Relaxed structures from a DFT study of these cases:
- a Si dangling bond (backed by two O and one Si) with added S near the interface of SiO2 on Si0.75Ge0.25(110) strained to Si
- a Si dangling bond (backed by two O and one Si) near the interface of SiO2 on Si0.75Ge0.25(110) strained to Si

They can include metastable forms and reference structures, such as a clean host or a free molecule. Learned potentials proposed many of the starting structures, and made any amorphous part.

A periodic cell (Ge24H5O73SSi128, charge -1), relaxed in r2SCAN:
231
Lattice="10.8886 0 0 0 11.5491 0 -0.1192 0.8476 31.2664" pbc="T T T"
Si 1.491 4.093 0.538
Si 1.49 0.321 0.614
Si 7.931 2.156 0.637
Si 7.959 6.074 0.64
Si 1.458 7.898 0.634
Si 2.851 6.032 0.678
Si 2.723 9.88 0.697
Si 2.892 2.207 0.772
Si 6.679 4.129 0.841
Si 6.704 8.033 0.838
Si 8.07 9.933 0.803
Si 6.629 0.213 0.862
Si 0.005 0.306 2.502
Si 9.494 2.204 2.455
Si 0.015 4.124 2.455
Si 9.492 6.029 2.465
Ge 0.015 7.955 2.555
Si 9.538 9.927 2.614
Si 4.021 6.049 2.709
Si 3.985 9.908 2.687
Si 5.343 0.252 2.787
Si 4.037 2.184 2.788
Ge 5.396 4.124 2.811
Ge 5.391 7.997 2.79
Si 1.237 0.277 4.539
Si 8.161 2.201 4.465
Si 1.283 4.167 4.49
Si 8.2 6.05 4.494
Si 6.783 0.298 4.618
Ge 2.611 2.206 4.649
Si 2.667 6.053 4.602
Si 1.298 7.951 4.595
Ge 2.645 9.909 4.63
Ge 8.183 9.911 4.596
Si 6.854 4.136 4.656
Si 6.822 7.953 4.667
Si 10.852 0.256 6.505
Ge 9.468 2.181 6.479
Ge -0.019 4.163 6.497
Si 4.082 6.053 6.503
Si 9.495 6.098 6.466
Si -0.026 7.991 6.531
Si 5.461 0.271 6.562
Ge 4.077 2.22 6.592
Si 5.473 4.155 6.556
Si 5.437 7.982 6.569
Si 4.085 9.911 6.556
Si 9.511 9.901 6.573
Ge 8.13 6.077 8.431
Ge 1.348 0.282 8.464
Si 6.795 0.284 8.492
Si 2.704 2.238 8.532
Si 8.133 2.207 8.471
Si 1.337 4.125 8.484
Si 6.779 4.117 8.494
Ge 2.722 6.065 8.473
Si 1.342 8.012 8.451
Si 6.752 8.019 8.525
Si 2.744 9.891 8.493
Si 8.147 9.914 8.492
Si -0.026 0.289 10.433
Si 9.503 2.21 10.395
Si -0.002 4.11 10.42
Si 4.082 6.1 10.431
Ge 9.547 6.083 10.412
Si 0.025 8.04 10.398
Si 9.515 9.92 10.406
Ge 5.414 0.292 10.451
Si 4.016 2.226 10.465
Ge 5.428 4.144 10.463
Si 5.433 8.003 10.479
Si 4.047 9.886 10.46
Si 8.155 2.221 12.327
Si 2.689 2.218 12.397
Si 1.322 4.128 12.373
Si 6.797 4.115 12.418
Ge 2.693 6.083 12.361
Ge 8.145 6.078 12.409
Si 1.33 8.045 12.351
Si 6.745 8.009 12.439
Si 2.728 9.928 12.408
Ge 8.155 9.922 12.376
Si 1.358 11.83 12.35
Si 6.788 11.876 12.408
Si 4.055 2.224 14.317
Ge 9.528 2.24 14.274
Si 0 4.191 14.319
Ge 4.124 6.07 14.343
Si 9.533 6.107 14.341
Si -0.004 8.007 14.27
Si 9.493 9.882 14.348
Ge 0.014 11.798 14.325
Si 5.439 11.881 14.34
Si 5.468 4.095 14.355
Si 5.442 8.051 14.411
Si 4.084 9.965 14.364
Si 2.703 2.221 16.236
Si 1.362 4.168 16.239
Ge 1.396 8.033 16.198
Si 8.1 9.935 16.242
Ge 8.225 2.224 16.308
Si 6.809 4.144 16.285
Si 2.735 6.042 16.266
Ge 8.185 6.109 16.312
Si 2.761 9.968 16.323
Si 6.764 11.848 16.291
Si 1.359 11.864 16.298
Si 6.728 8.031 16.397
Si 10.787 8.04 18.03
Si 9.476 10.019 18.118
Si 4.044 2.134 18.157
Si 9.681 2.369 18.239
Si 5.439 3.989 18.2
Si 0.097 4.342 18.213
Si 4.108 5.918 18.175
Si 5.404 11.757 18.24
Si -0.011 11.877 18.227
Si 9.434 6.125 18.397
Si 5.295 7.909 18.361
Si 3.961 9.916 18.389
O 8.146 5.205 18.999
H 3.151 2.185 19.354
O 8.602 2.58 19.482
O 8.526 10.217 19.457
O 1.081 4.407 19.557
O 3.311 5.812 19.606
O 0.878 11.669 19.608
O 6.344 11.707 19.598
O 6.213 3.737 19.659
O 3.01 10.144 19.743
O 6.052 7.614 19.82
Si 7.802 3.934 19.909
Si 0.398 7.907 20.263
S 9.288 7.306 20.429
Si 7.426 10.845 20.438
Si 2.022 5.373 20.454
Si 1.679 10.631 20.557
O 1.322 6.743 20.939
O 0.812 9.323 20.978
Si 6.115 8.152 21.335
O 6.725 9.649 21.283
O 8.213 4.21 21.433
O 8.085 11.855 21.52
O 2.468 4.55 21.762
O 4.627 8.261 22
O 1.927 11.4 21.959
O 6.888 7.154 22.387
O 3.045 2.082 22.567
O 4.924 3.941 22.599
Si 3.328 3.664 22.763
Si 8.687 4.567 22.914
Si 7.676 0.784 23.003
O 6.589 1.972 22.986
Si 2.057 0.943 23.142
O 9.153 6.105 23.139
O 9.92 3.636 23.365
Si 8.05 7.23 23.528
O 0.669 1.623 23.632
Si 6.065 3.364 23.602
Si 4.432 8.327 23.603
O 8.384 8.826 23.679
O 8.995 1.208 23.815
O 7.353 4.315 23.818
O 6.973 11.124 23.777
O 3.18 9.26 23.976
Si 10.174 2.248 24.156
O 4.104 6.848 24.205
H 0.367 9.582 24.182
O 2.921 3.992 24.307
O 5.781 8.914 24.297
Si 7.201 9.683 24.425
O 2.663 11.749 24.455
O 0.79 9.899 24.983
Si 2.374 10.237 24.981
O 5.343 3.216 25.056
O 7.748 6.842 25.098
Si 3.907 3.766 25.577
Si 3.596 6.67 25.737
O 10.109 2.539 25.761
O 1.992 6.904 25.838
O 7.586 9.925 25.979
O 10.258 7.122 26.113
O 9.025 4.864 26.335
O 4.023 5.213 26.304
Si 8.78 6.463 26.29
O 2.867 10.036 26.516
H 6.627 12.245 26.494
O 3.287 2.662 26.561
O 4.334 7.823 26.587
Si 9.447 3.428 26.94
Si 0.781 7.036 26.897
Si 6.753 10.88 27.003
O 5.308 10.233 27.221
Si 4.052 9.252 27.289
O 8.122 2.776 27.625
O 8.142 7.031 27.66
O 1.363 1.313 27.794
O 0.852 5.776 27.897
O 1 8.31 27.858
Si 2.639 2.28 27.972
O 10.467 3.582 28.194
O 7.471 10.89 28.454
O 9.858 12.031 28.548
O 2.159 3.638 28.723
O 9.675 9.428 28.711
Si 0.773 4.471 28.815
O 3.71 1.478 28.889
O 7.368 4.937 28.929
O 3.828 8.863 28.852
Si 7.446 3.338 28.986
Si 7.419 6.537 29.004
Si 0.354 9.179 29.036
Si 0.531 12.123 28.96
O 5.921 2.822 29.072
O 5.912 7.135 29.088
O 1.106 10.615 29.119
Si 8.928 10.814 29.093
Si 4.794 2.063 29.933
Si 4.755 7.979 29.85
O 8.3 2.899 30.307
O 8.311 6.967 30.302
O 0.652 1.329 30.391
O 0.526 4.86 30.371
O 0.486 8.506 30.5
O 3.782 6.965 30.661
O 8.861 10.908 30.701
O 5.511 0.905 30.801
H 3.549 10.747 30.824
O 4.006 3.068 30.928
O 5.504 8.998 30.857
H 5.591 5.029 30.987

A periodic cell (Ge24H5O73SSi128, net moment 1 μB), relaxed in r2SCAN:
231
Lattice="10.8886 0 0 0 11.5491 0 -0.1192 0.8476 31.2664" pbc="T T T"
Si 1.503 4.096 0.544
Si 1.494 0.324 0.612
Si 7.935 2.163 0.634
Si 7.965 6.077 0.637
Si 1.463 7.9 0.642
Si 2.859 6.037 0.675
Si 2.728 9.883 0.696
Si 2.899 2.207 0.773
Si 6.682 4.134 0.839
Si 6.712 8.037 0.837
Si 8.077 9.935 0.804
Si 6.639 0.217 0.865
Si 0.009 0.31 2.5
Si 9.499 2.209 2.453
Si 0.021 4.128 2.457
Si 9.497 6.031 2.465
Ge 0.018 7.957 2.56
Si 9.545 9.931 2.615
Si 4.027 6.053 2.708
Si 3.991 9.911 2.686
Si 5.348 0.255 2.787
Si 4.042 2.187 2.789
Ge 5.4 4.127 2.81
Ge 5.395 8 2.788
Si 1.241 0.28 4.537
Si 8.164 2.204 4.462
Si 1.287 4.17 4.491
Si 8.202 6.053 4.494
Si 6.787 0.301 4.617
Ge 2.614 2.209 4.647
Si 2.671 6.057 4.6
Si 1.302 7.954 4.596
Ge 2.648 9.912 4.628
Ge 8.186 9.914 4.594
Si 6.858 4.138 4.655
Si 6.826 7.956 4.665
Si 10.853 0.259 6.501
Ge 9.47 2.185 6.476
Ge -0.018 4.166 6.496
Si 4.085 6.056 6.5
Si 9.498 6.101 6.467
Si -0.025 7.994 6.53
Si 5.461 0.275 6.56
Ge 4.078 2.224 6.59
Si 5.474 4.158 6.554
Si 5.438 7.985 6.566
Si 4.087 9.914 6.553
Si 9.513 9.904 6.571
Ge 8.129 6.08 8.43
Si 1.343 8.015 8.446
Ge 1.349 0.286 8.46
Si 6.795 0.288 8.489
Si 2.704 2.241 8.529
Si 8.133 2.21 8.466
Si 1.336 4.127 8.483
Si 6.78 4.12 8.492
Ge 2.721 6.067 8.468
Si 6.753 8.023 8.522
Si 2.743 9.894 8.489
Si 8.147 9.918 8.49
Si -0.025 0.295 10.427
Ge 5.411 0.296 10.445
Si 9.5 2.212 10.392
Si -0.005 4.112 10.419
Si 4.082 6.102 10.425
Ge 9.547 6.086 10.411
Si 0.021 8.044 10.389
Si 9.516 9.926 10.403
Si 4.014 2.23 10.463
Ge 5.426 4.146 10.46
Si 5.431 8.006 10.475
Si 4.047 9.89 10.455
Si 8.149 2.221 12.322
Si 1.331 8.049 12.336
Si 1.358 11.838 12.345
Si 2.691 2.227 12.398
Si 1.318 4.132 12.372
Si 6.794 4.117 12.416
Ge 2.69 6.085 12.354
Ge 8.137 6.079 12.406
Si 6.743 8.013 12.433
Si 2.723 9.934 12.4
Ge 8.151 9.926 12.37
Si 6.78 11.875 12.405
Si -0.018 8.011 14.245
Si 4.059 2.234 14.317
Ge 9.52 2.243 14.267
Si -0.005 4.19 14.321
Ge 4.123 6.071 14.332
Si 9.53 6.109 14.338
Si 9.486 9.892 14.344
Ge 0.01 11.803 14.316
Si 5.431 11.883 14.337
Si 5.478 4.106 14.361
Si 5.434 8.056 14.401
Si 4.073 9.964 14.358
Ge 1.415 7.99 16.143
Si 2.709 2.207 16.235
Si 1.366 4.149 16.235
Si 8.083 9.96 16.235
Ge 8.216 2.238 16.299
Si 6.805 4.161 16.315
Si 2.757 6.009 16.271
Ge 8.158 6.173 16.296
Si 2.755 9.959 16.331
Si 1.361 11.855 16.282
Si 6.743 11.868 16.294
Si 6.696 8.073 16.404
Si -0.04 8.15 17.995
Si 9.453 10.067 18.108
Si 4.027 2.124 18.169
Si 9.663 2.352 18.23
Si 5.428 3.971 18.231
Si 0.129 4.311 18.224
Si 4.108 5.911 18.198
Si 5.392 11.753 18.248
Si 0.013 11.893 18.213
Si 9.369 6.015 18.393
Si 5.279 7.913 18.373
Si 3.943 9.911 18.401
O 8.12 5.069 18.956
H 3.129 2.179 19.361
O 8.592 2.494 19.486
O 8.552 10.235 19.477
O 1.084 4.383 19.576
O 3.285 5.834 19.617
O 0.871 11.673 19.604
O 6.349 11.701 19.59
O 6.194 3.671 19.69
O 2.98 10.12 19.748
O 6.045 7.619 19.823
Si 7.786 3.836 19.928
S 9.265 7.288 20.232
Si 0.42 7.904 20.216
Si 7.429 10.858 20.448
Si 2.016 5.36 20.474
Si 1.658 10.631 20.563
O 1.267 6.721 20.93
O 0.759 9.32 20.94
Si 6.102 8.162 21.34
O 6.731 9.65 21.273
O 8.259 4.177 21.413
O 8.075 11.873 21.526
O 2.459 4.561 21.787
O 4.618 8.269 22.004
O 1.918 11.391 21.956
O 6.901 7.162 22.361
O 3.028 2.078 22.549
O 4.912 3.94 22.597
Si 3.321 3.653 22.776
Si 8.698 4.577 22.9
Si 7.671 0.798 23.015
O 6.587 1.988 22.991
Si 2.042 0.94 23.141
O 9.156 6.131 23.054
O 9.924 3.662 23.391
Si 8.052 7.233 23.518
O 0.661 1.638 23.616
Si 6.063 3.383 23.602
Si 4.424 8.333 23.613
O 8.381 8.827 23.669
O 8.986 1.234 23.821
O 7.346 4.351 23.78
O 6.97 11.128 23.773
O 3.17 9.26 23.989
Si 10.176 2.259 24.166
O 4.099 6.849 24.205
O 2.919 3.973 24.319
O 5.787 8.908 24.286
Si 7.203 9.687 24.422
O 2.662 11.764 24.455
H 0.344 9.203 24.834
O 0.762 10.067 24.855
Si 2.363 10.256 24.98
O 5.356 3.246 25.062
O 7.785 6.823 25.081
Si 3.911 3.768 25.591
Si 3.6 6.679 25.743
O 10.123 2.538 25.77
O 1.994 6.929 25.847
O 7.591 9.922 25.974
O 10.28 7.146 26.111
O 9.068 4.871 26.339
O 4.01 5.219 26.311
Si 8.803 6.464 26.293
O 2.856 10.02 26.51
H 6.657 12.252 26.487
O 3.309 2.657 26.574
O 4.35 7.83 26.581
Si 0.794 7.022 26.923
Si 9.461 3.426 26.951
Si 6.761 10.885 26.997
O 5.304 10.256 27.19
Si 4.06 9.261 27.282
O 8.124 2.787 27.619
O 8.154 7.034 27.653
O 1.372 1.306 27.794
O 0.858 5.752 27.894
O 1.001 8.3 27.878
Si 2.65 2.269 27.98
O 10.474 3.567 28.211
O 7.471 10.882 28.45
O 9.861 12.029 28.544
O 2.169 3.626 28.731
O 9.676 9.427 28.71
Si 0.781 4.453 28.829
O 3.844 8.876 28.845
O 3.718 1.466 28.898
O 7.366 4.944 28.918
Si 7.445 3.345 28.983
Si 7.425 6.543 29
Si 0.533 12.121 28.96
O 5.923 2.822 29.068
O 5.922 7.148 29.08
Si 0.352 9.179 29.051
O 1.107 10.612 29.123
Si 8.929 10.814 29.092
Si 4.764 7.988 29.847
Si 4.803 2.06 29.936
O 8.302 2.909 30.303
O 8.318 6.967 30.298
O 0.654 1.331 30.389
O 0.535 4.859 30.377
O 0.48 8.508 30.515
O 3.787 6.976 30.654
O 8.864 10.911 30.699
O 5.524 0.904 30.803
H 3.555 10.747 30.825
O 4.015 3.066 30.931
O 5.512 9.005 30.857
H 5.593 5.034 30.986

A periodic cell (Ge24H5O73SSi128, charge -1), relaxed in r2SCAN:
231
Lattice="10.8886 0 0 0 11.5491 0 -0.1192 0.8476 31.2664" pbc="T T T"
Si 7.982 6.09 0.54
Si 1.492 0.328 0.614
Si 7.946 2.165 0.615
Si 1.499 4.079 0.552
Si 1.456 7.898 0.643
Si 2.85 6.022 0.675
Si 2.721 9.882 0.681
Si 6.644 0.22 0.849
Si 2.912 2.2 0.767
Si 6.701 4.144 0.796
Si 6.703 8.032 0.783
Si 8.076 9.932 0.794
Si 9.498 2.2 2.446
Si 9.49 6.029 2.419
Si 0.006 0.3 2.501
Si 0.015 4.122 2.455
Ge 0.024 7.945 2.572
Si 9.541 9.916 2.613
Si 4.022 6.05 2.706
Si 3.993 9.905 2.668
Si 5.354 0.249 2.775
Si 4.06 2.188 2.777
Ge 5.417 4.135 2.777
Ge 5.402 7.992 2.755
Si 1.246 0.271 4.531
Si 8.16 2.195 4.453
Si 1.286 4.163 4.484
Si 8.205 6.048 4.464
Si 6.787 0.288 4.61
Ge 2.62 2.205 4.63
Si 6.858 4.135 4.637
Si 2.673 6.048 4.604
Si 1.303 7.944 4.612
Si 6.822 7.946 4.645
Ge 2.653 9.901 4.619
Ge 8.188 9.902 4.594
Si 9.497 6.093 6.446
Si 10.856 0.248 6.497
Ge 9.468 2.173 6.467
Si 5.475 4.148 6.54
Ge -0.019 4.155 6.486
Si 4.083 6.046 6.504
Si 5.46 0.26 6.553
Ge 4.078 2.212 6.58
Si -0.022 7.982 6.551
Si 5.438 7.974 6.553
Si 4.082 9.9 6.552
Si 9.515 9.892 6.572
Ge 8.13 6.068 8.412
Ge 1.345 0.273 8.463
Si 6.793 0.27 8.483
Si 2.704 2.227 8.521
Si 8.13 2.194 8.457
Si 1.333 4.113 8.473
Si 6.779 4.108 8.479
Ge 2.719 6.055 8.474
Si 1.337 8 8.484
Si 6.753 8.011 8.509
Si 2.739 9.879 8.495
Si 8.151 9.902 8.49
Si 9.488 2.194 10.388
Si -0.011 4.094 10.403
Ge 5.423 4.133 10.447
Si 4.081 6.093 10.43
Ge 9.543 6.071 10.398
Si 0.022 8.026 10.447
Si 9.514 9.905 10.412
Si -0.033 11.826 10.431
Ge 5.409 11.821 10.439
Si 4.016 2.21 10.454
Si 5.434 7.994 10.465
Si 4.038 9.868 10.465
Si 8.132 2.202 12.32
Si 1.329 4.117 12.339
Si 1.351 11.81 12.349
Si 2.684 2.196 12.384
Si 6.781 4.109 12.408
Ge 2.689 6.077 12.359
Ge 8.138 6.068 12.391
Si 1.314 8.027 12.432
Si 6.739 8.001 12.428
Si 2.717 9.907 12.422
Ge 8.162 9.904 12.385
Si 6.774 11.841 12.4
Ge 9.548 2.235 14.231
Si 4.058 2.182 14.295
Si 5.423 4.089 14.328
Si 0.017 4.178 14.279
Si 9.535 6.086 14.32
Ge 0.019 11.783 14.333
Si 5.422 11.833 14.328
Ge 4.085 6.083 14.362
Si -0.009 7.993 14.399
Si 5.425 8.042 14.392
Si 4.025 9.925 14.409
Si 9.492 9.865 14.369
Si 1.441 4.122 16.147
Si 2.748 2.182 16.231
Si 6.77 4.1 16.24
Ge 8.093 6.074 16.22
Si 6.823 11.858 16.216
Ge 8.252 2.216 16.251
Si 2.702 6.067 16.304
Si 8.099 9.906 16.258
Si 1.345 11.848 16.324
Si 6.686 8.031 16.385
Si 2.712 9.931 16.417
Ge 1.254 7.995 16.481
Si 4.104 2.205 18.148
Si 0.178 4.187 18.071
Si 9.494 5.926 18.119
Si 9.683 2.302 18.196
Si 5.441 4.115 18.177
Si 4.049 6.002 18.221
Si 9.373 9.968 18.215
Si 5.535 11.897 18.155
Si -0.024 11.774 18.263
Si 5.291 7.979 18.382
Si 10.596 7.965 18.434
Si 4.113 10.078 18.358
H 3.218 2.178 19.349
O 8.627 2.706 19.391
O 8.56 5.437 19.384
O 6.352 4.034 19.547
O 1.075 4.301 19.458
O 8.407 10.197 19.521
O 6.446 11.926 19.526
O 3.176 5.884 19.608
O 0.91 11.493 19.585
O 3.392 10.653 19.74
O 6.14 7.703 19.772
Si 7.915 4.059 19.953
Si 1.944 5.26 20.441
Si 1.958 10.663 20.509
Si 7.346 10.958 20.47
O 1.672 9.082 20.637
Si 0.492 7.956 20.682
O 1.071 6.479 21.021
O 6.45 9.839 21.207
Si 6.158 8.245 21.307
O 8.116 4.032 21.517
O 8.021 11.885 21.598
O 2.452 4.386 21.682
O 1.91 11.392 21.942
O 4.684 8.113 21.995
S 10.102 8.735 22.116
O 7.192 7.409 22.198
O 4.894 3.958 22.596
O 3.063 2.023 22.667
Si 3.316 3.618 22.783
O 9.229 6.07 22.831
Si 8.643 4.594 22.933
O 6.628 2.087 23.007
Si 7.607 0.819 23.09
Si 2.02 0.896 23.172
Si 8.496 7.537 23.236
O 9.826 3.604 23.427
O 0.628 1.605 23.609
Si 6.059 3.453 23.619
Si 4.387 8.283 23.577
O 8.226 9.127 23.762
O 8.955 1.15 23.906
O 7.295 4.461 23.853
O 3.062 9.158 23.856
O 6.741 11.272 23.87
Si 10.135 2.213 24.181
O 4.129 6.815 24.238
H 0.282 9.466 24.163
O 2.901 4.026 24.307
O 5.626 8.994 24.322
Si 7.007 9.81 24.501
O 2.579 11.644 24.463
O 8.174 6.983 24.83
Si 2.297 10.107 24.93
O 0.72 9.781 24.97
O 5.32 3.244 25.059
Si 3.886 3.783 25.582
O 10.146 2.52 25.785
Si 3.682 6.683 25.79
O 2.096 6.974 25.939
O 7.356 10.04 26.068
Si 8.881 6.502 26.17
O 10.386 7.098 26.219
O 9.055 4.883 26.262
O 4.041 5.206 26.347
O 2.852 9.9 26.446
O 3.248 2.674 26.553
O 4.477 7.825 26.608
H 6.437 0.815 26.682
Si 9.474 3.468 26.909
Si 0.888 7.056 26.997
Si 6.6 10.984 27.136
Si 4.03 9.218 27.312
O 5.171 10.328 27.441
O 8.075 7.016 27.499
O 8.155 2.808 27.606
O 1.369 1.297 27.815
Si 2.645 2.266 27.976
O 1.026 5.805 28
O 1.024 8.339 27.955
O 10.491 3.658 28.165
O 7.428 10.959 28.533
O 9.844 12.062 28.557
O 9.646 9.458 28.708
O 2.171 3.593 28.779
Si 0.812 4.472 28.844
O 3.745 1.474 28.867
O 7.393 4.954 28.907
Si 7.428 6.557 28.895
O 3.744 8.753 28.852
Si 7.473 3.358 28.964
Si 0.512 12.143 28.982
O 5.951 2.833 29.072
O 5.914 7.127 29.056
Si 0.315 9.204 29.086
Si 8.909 10.849 29.101
O 1.072 10.636 29.19
Si 4.744 7.937 29.833
Si 4.818 2.065 29.916
O 8.323 7.007 30.199
O 8.325 2.915 30.291
O 0.635 1.366 30.407
O 0.517 4.825 30.403
O 0.406 8.536 30.56
O 3.822 6.914 30.695
O 8.897 10.928 30.718
O 5.527 0.905 30.792
O 5.487 8.991 30.818
H 3.551 10.747 30.812
O 4.023 3.056 30.923
H 5.599 5.006 30.956

A periodic cell (Ge24H5O73SSi128, charge +1), relaxed in r2SCAN:
231
Lattice="10.8886 0 0 0 11.5491 0 -0.1192 0.8476 31.2664" pbc="T T T"
Si 1.517 4.127 0.534
Si 1.494 0.339 0.617
Si 7.936 2.169 0.627
Si 7.973 6.083 0.623
Si 2.867 6.064 0.68
Si 1.461 7.92 0.665
Si 2.728 9.898 0.7
Si 2.9 2.222 0.756
Si 6.686 4.143 0.83
Si 6.728 8.044 0.846
Si 8.083 9.947 0.818
Si 6.638 0.223 0.854
Si 9.502 2.21 2.447
Si 0.027 4.128 2.445
Si 0.011 0.313 2.506
Si 9.503 6.03 2.454
Ge 0.017 7.959 2.576
Si 9.55 9.934 2.627
Si 4.039 6.059 2.708
Si 3.996 9.914 2.685
Si 5.349 0.259 2.78
Si 4.044 2.192 2.775
Ge 5.405 4.129 2.802
Ge 5.403 8.004 2.791
Si 1.246 0.274 4.538
Si 8.166 2.197 4.455
Si 1.292 4.162 4.478
Si 8.204 6.045 4.48
Si 6.789 0.295 4.612
Ge 2.618 2.203 4.635
Si 6.862 4.131 4.648
Si 2.674 6.049 4.596
Si 1.308 7.947 4.602
Ge 2.651 9.905 4.626
Ge 8.186 9.909 4.6
Si 6.832 7.949 4.665
Si 9.502 6.085 6.448
Si 10.854 0.243 6.5
Ge 9.473 2.168 6.468
Ge -0.016 4.149 6.481
Si 5.476 4.14 6.544
Si 4.089 6.039 6.495
Si -0.024 7.979 6.53
Si 4.091 9.898 6.55
Si 5.464 0.257 6.556
Ge 4.082 2.205 6.576
Si 5.44 7.969 6.562
Si 9.516 9.889 6.574
Ge 8.129 6.053 8.404
Si 1.348 7.99 8.444
Ge 1.35 0.26 8.458
Si 6.799 0.26 8.487
Si 2.706 2.212 8.512
Si 8.135 2.182 8.457
Si 1.342 4.098 8.463
Si 6.783 4.092 8.479
Ge 2.722 6.041 8.46
Si 6.756 7.997 8.516
Si 2.744 9.87 8.484
Si 8.149 9.891 8.492
Si 4.016 2.186 10.443
Si 9.499 2.174 10.384
Si 0.001 4.069 10.396
Ge 5.419 4.107 10.44
Ge 9.557 6.046 10.371
Si 4.084 6.069 10.416
Si 0.024 8.008 10.384
Si 9.52 9.887 10.407
Si -0.026 11.805 10.428
Ge 5.413 11.805 10.445
Si 5.431 7.974 10.467
Si 4.045 9.854 10.451
Si 8.139 2.174 12.311
Si 1.333 4.074 12.34
Ge 2.686 6.041 12.341
Ge 8.132 6.032 12.343
Si 1.328 8.005 12.337
Si 1.354 11.783 12.35
Si 2.698 2.159 12.377
Si 6.784 4.075 12.393
Si 6.748 7.97 12.422
Si 2.729 9.884 12.404
Ge 8.158 9.882 12.378
Si 6.785 11.819 12.408
Ge 9.515 2.19 14.25
Si 10.829 7.962 14.225
Si 4.094 2.129 14.273
Si 5.441 4.041 14.322
Si -0.001 4.127 14.271
Ge 4.109 6.037 14.328
Si 9.523 6.031 14.26
Ge 0.012 11.755 14.334
Si 5.455 7.997 14.401
Si 9.474 9.85 14.372
Si 4.078 9.898 14.367
Si 5.474 11.793 14.368
Si 1.448 4.067 16.117
Ge 1.36 8.01 16.127
Si 2.768 2.161 16.182
Ge 8.098 6.014 16.169
Ge 8.212 2.147 16.281
Si 6.742 4.054 16.271
Si 2.729 6.002 16.271
Si 8.112 9.835 16.307
Si 2.755 9.93 16.344
Si 1.369 11.821 16.305
Si 6.703 7.965 16.421
Si 6.772 11.782 16.362
Si 9.584 5.611 17.947
Si 0.083 7.462 18.047
Si 0.253 3.939 18.072
Si 4.019 2.232 18.152
Si 9.665 2.16 18.202
Si 5.435 4.096 18.241
Si 4.001 5.978 18.247
Si 9.231 10.181 18.347
Si 0.07 11.732 18.279
Si 5.329 11.867 18.267
Si 5.275 7.929 18.383
Si 4.011 9.955 18.365
H 3.082 2.217 19.316
O 8.665 5.342 19.288
O 8.172 10.979 19.28
O 8.639 2.615 19.414
O 1.025 4.243 19.519
S 9.377 8.339 19.53
O 6.405 4.025 19.581
O 3.032 5.962 19.592
O 0.952 11.584 19.654
O 6.06 7.697 19.824
O 3.185 10.227 19.786
O 5.915 11.949 19.819
Si 7.984 4.012 19.932
Si 0.643 7.873 20.182
Si 1.852 5.273 20.457
Si 7.162 11.192 20.513
Si 1.853 10.64 20.611
O 1.132 9.198 20.925
O 0.897 6.509 21.007
O 6.757 9.784 21.199
Si 6.138 8.288 21.325
O 8.281 4.086 21.49
O 7.882 0.587 21.586
O 2.44 4.525 21.735
O 4.674 8.363 22.031
O 1.986 11.405 22.008
O 7.018 7.306 22.276
O 3.059 2.111 22.587
O 4.905 4.021 22.63
Si 3.318 3.694 22.79
Si 8.721 4.636 22.929
O 9.189 6.201 22.942
Si 7.616 0.921 23.144
Si 2.061 0.987 23.182
O 6.506 2.065 23.258
O 9.948 3.754 23.473
Si 8.129 7.318 23.477
O 0.658 1.686 23.589
Si 4.491 8.403 23.648
Si 6.041 3.535 23.698
O 8.469 8.906 23.676
O 7.348 4.48 23.793
O 7.002 11.162 23.821
O 8.99 1.322 23.853
O 3.282 9.378 24.038
Si 10.201 2.324 24.199
O 4.106 6.922 24.213
O 2.882 4.052 24.313
O 5.89 8.904 24.296
Si 7.279 9.725 24.462
O 2.647 11.837 24.517
O 0.803 10.074 24.815
H 0.397 9.21 24.908
O 7.852 6.869 25.025
Si 2.389 10.313 25.019
O 5.33 3.487 25.152
Si 3.834 3.885 25.627
Si 3.563 6.789 25.746
O 10.176 2.576 25.803
O 1.968 7.097 25.808
O 7.645 9.953 26.016
O 10.279 7.197 26.136
O 9.079 4.905 26.324
Si 8.81 6.499 26.283
O 3.866 5.327 26.36
H 6.731 0.746 26.503
O 3.253 2.727 26.565
O 4.354 7.916 26.575
O 2.838 10.082 26.56
Si 0.802 7.075 26.928
Si 9.481 3.472 26.964
Si 6.79 10.928 27.018
O 5.31 10.334 27.148
Si 4.072 9.337 27.3
O 8.143 2.819 27.613
O 8.115 7.054 27.624
O 1.363 1.327 27.808
O 0.939 5.754 27.821
O 0.999 8.31 27.933
Si 2.641 2.293 27.984
O 10.475 3.636 28.232
O 7.458 10.9 28.489
O 9.851 12.048 28.553
O 9.666 9.445 28.725
O 2.172 3.635 28.767
Si 0.809 4.504 28.822
O 3.733 1.484 28.865
O 7.361 4.963 28.911
O 3.877 8.943 28.858
Si 7.453 3.364 28.978
Si 7.413 6.562 28.988
Si 0.523 12.143 28.974
O 5.936 2.829 29.059
O 5.912 7.169 29.076
Si 0.338 9.201 29.088
O 1.095 10.634 29.149
Si 8.925 10.834 29.114
Si 4.811 2.066 29.92
Si 4.772 8.022 29.853
O 8.309 2.927 30.298
O 8.315 6.986 30.28
O 0.642 1.353 30.403
O 0.562 4.951 30.357
O 3.779 7.017 30.649
O 0.454 8.536 30.553
O 8.88 10.93 30.721
O 5.527 0.907 30.789
H 3.555 10.755 30.83
O 4.019 3.064 30.919
O 5.529 9.023 30.869
H 5.589 5.043 30.982
